DFT results

## amorphous Ga-Zn mixed oxide with a molar Ga-to-Zn ratio of 5:1, O atom (bonded to 2 Ga and 1 Zn; 3.73 Å from the defect) at interstitial H (charge +1; as a hydroxyl; nearest metals Ga at 2.4 Å, Ga at 2.5 Å, Ga at 2.5 Å, Zn at 3.0 Å and Ga at 3.1 Å)
LAK on r2SCAN geometries results
remark: such values missed their lab check; a learned potential made the glass
oxygen-17 quadrupolar coupling C_Q: 5.41 MHz

## amorphous In-Zn oxide (In:Zn = 1:2), O atom (bonded to 2 In and 2 Zn; 3.46 Å from the defect) at an O vacancy (charge +2; the missing O was bonded to 2 In and 2 Zn; nearest metals Zn at 1.7 Å, In at 2.2 Å, In at 2.3 Å, Zn at 2.9 Å and Zn at 3.2 Å)
LAK on r2SCAN geometries results
remark: such values missed their lab check; a learned potential made the glass
oxygen-17 quadrupolar coupling C_Q: -2.70 MHz

## amorphous In$_{2}$O$_{3}$, O atom (bonded to 4 In; 3.38 Å from the defect) at an O vacancy with one H 2.5 Å away (charge -1; as H on metal; the missing O was bonded to 3 In; the metals nearest to the vacant site are In at 1.7 Å, In at 2.0 Å, In at 2.5 Å, In at 3.3 Å and In at 4.0 Å)
HSE06 on r2SCAN geometries results
remark: such values missed their lab check; a learned potential made the glass; it may ionize in a larger cell; metals trap two of the electrons, and in HSE06 such forms are almost never as stable as charge +1
oxygen-17 quadrupolar coupling C_Q: 2.73 MHz

## amorphous InGaZnO$_{4}$, O atom (bonded to 2 In and 1 Zn; 3.35 Å from the defect) at an O vacancy holding one H (charge -1; as H on metal; the missing O was bonded to 2 In and 2 Zn; nearest metals Zn at 1.8 Å, Zn at 2.0 Å, In at 2.1 Å, In at 2.6 Å and Zn at 3.8 Å)
LAK on r2SCAN geometries results
remark: such values missed their lab check; a learned potential made the glass; it may ionize in a larger cell; metals trap two of the electrons, and in HSE06 such forms are almost never as stable as charge +1
oxygen-17 quadrupolar coupling C_Q: 2.47 MHz

## amorphous mixed oxide of indium, gallium and zinc in the atomic proportions 1:3:2, O atom (bonded to 1 In, 1 Ga and 1 Zn at 1.87 to 2.03 Å), defect-free, quenched sample 6
r2SCAN with semicore states results
remark: such values missed their lab check; a learned potential made the glass
oxygen-17 quadrupolar coupling C_Q: 5.64 MHz

## amorphous mixed oxide of indium, gallium and zinc in the atomic proportions 2:3:1, O atom (bonded to 1 In, 1 Ga and 1 Zn; 3.62 Å from the defect) at an O vacancy holding one H (charge -1; as H on metal; the missing O was bonded to 1 In, 2 Ga and 1 Zn; nearest metals Zn at 1.6 Å, Ga at 2.0 Å, Ga at 2.1 Å, In at 2.5 Å and Ga at 2.9 Å)
HSE06 on r2SCAN geometries results
remark: such values missed their lab check; a learned potential made the glass; it may ionize in a larger cell; metals trap two of the electrons, and in HSE06 such forms are almost never as stable as charge +1
oxygen-17 quadrupolar coupling C_Q: 4.21 MHz

## amorphous Ga2O3, O atom (bonded to 3 Ga; 3.90 Å from the defect) at an O vacancy holding one H (charge -1; as H on metal; the missing O was bonded to 3 Ga; nearest metals Ga at 1.6 Å, Ga at 1.9 Å, Ga at 2.1 Å, Ga at 3.2 Å and Ga at 3.4 Å)
LAK on r2SCAN geometries results
remark: such values missed their lab check; a learned potential made the glass; metals trap two of the electrons
oxygen-17 quadrupolar coupling C_Q: 6.03 MHz

## amorphous mixed oxide of indium, gallium and zinc in the atomic proportions 1:1:4, O atom (bonded to 1 Ga and 3 Zn; 3.09 Å from the defect) at an O vacancy holding two H (charge +2; as one H on metal and a hydroxyl; the missing O was bonded to 1 In, 1 Ga and 2 Zn; nearest metals Ga at 1.9 Å, Zn at 2.0 Å, In at 2.6 Å, Ga at 3.3 Å and Zn at 3.5 Å)
HSE06 on r2SCAN geometries results
remark: such values missed their lab check; a learned potential made the glass; the structure isn't a minimum in HSE06
oxygen-17 quadrupolar coupling C_Q: 3.29 MHz

## amorphous In-Ga mixed oxide with a molar In-to-Ga ratio of 1:1, O atom (bonded to 2 In and 1 Ga; 2.71 Å from the defect) at an O vacancy holding one H (charge +1; as H on metal; the missing O was bonded to 3 In and 1 Ga; nearest metals In at 2.0 Å, In at 2.1 Å, Ga at 2.4 Å, In at 2.6 Å and In at 3.8 Å)
LAK on r2SCAN geometries results
remark: such values missed their lab check; a learned potential made the glass
oxygen-17 quadrupolar coupling C_Q: 5.08 MHz

## amorphous mixed oxide of indium, gallium and zinc in the atomic proportions 3:2:1, O atom (bonded to 1 In and 2 Ga; 2.89 Å from the defect) at an O vacancy (charge +2; the missing O was bonded to 1 In and 2 Ga; nearest metals Ga at 1.7 Å, In at 2.4 Å, Ga at 2.9 Å, Ga at 3.0 Å and In at 3.4 Å)
r2SCAN results
remark: such values missed their lab check; a learned potential made the glass; includes a lasting rearrangement of the glass
oxygen-17 quadrupolar coupling C_Q: 5.05 MHz
electric-field-gradient (EFG) asymmetry η: 0.14

## amorphous In-Ga mixed oxide with a molar In-to-Ga ratio of 3:1, O atom (bonded to 1 In and 2 Ga; 3.98 Å from the defect) at an O vacancy holding two H (charge 0; as two H on metals; the missing O was bonded to 3 In and 1 Ga; nearest metals In at 2.1 Å, Ga at 2.2 Å, In at 2.3 Å, In at 2.4 Å and In at 3.3 Å)
r2SCAN results
remark: such values missed their lab check; a learned potential made the glass
oxygen-17 quadrupolar coupling C_Q: 4.40 MHz
electric-field-gradient (EFG) asymmetry η: 0.36

## amorphous In-Ga mixed oxide with a molar In-to-Ga ratio of 1:5, O atom (bonded to 1 In and 2 Ga; 2.55 Å from the defect) at interstitial H (charge -1; as H on metal; nearest metals Ga at 1.5 Å, Ga at 2.3 Å, Ga at 2.9 Å, Ga at 3.3 Å and In at 3.4 Å)
r2SCAN results
remark: such values missed their lab check; a learned potential made the glass; usually not the lowest form at this charge
oxygen-17 quadrupolar coupling C_Q: 4.90 MHz
electric-field-gradient (EFG) asymmetry η: 0.41